{"formula": "Na2CdS2", "sg": "P42/nmc", "xc": "DFT (r2SCAN)", "mass per unit volume [g/cm3]": 3.10, "decomposition energy ΔEd (compound minus competing phases) [meV/atom]": 126, "cohesive energy [eV per atom]": 2.82}
{"formula": "ZnInPS", "sg": "#24", "xc": "DFT (r2SCAN)", "mass per unit volume [g/cm3]": 4.44, "decomposition energy ΔEd (compound minus competing phases) [meV/atom]": 66, "cohesive energy [eV per atom]": 3.17}
{"formula": "Fe(OH)2F", "sg": "#5", "xc": "DFT (r2SCAN)", "average volume per atom [Å^3/atom]": 9}
{"formula": "ThSe3", "sg": "P21/m", "xc": "hybrid DFT (HSE06)", "theoretical Eg^dir [eV]": 1.92}